Simulation summary

a-InGaZnO₄ (cooling rate 3 K/ps), In atom (bonded to 4 O and 1 H; to 5 O without the defect; 1.96 Å from the defect) at an O vacancy holding two H (charge +2; as one H on metal and a hydroxyl; the missing O was bonded to 1 In, 1 Ga and 1 Zn; nearest metals In at 2.0 Å, Ga at 2.0 Å, Zn at 2.5 Å, Zn at 2.9 Å and Ga at 2.9 Å) | LAK on r2SCAN geometries (remark: such values missed their lab check, which had only other elements; a learned potential made the glass) | quadrupole coupling constant C_Q of ¹¹⁵In: -212 MHz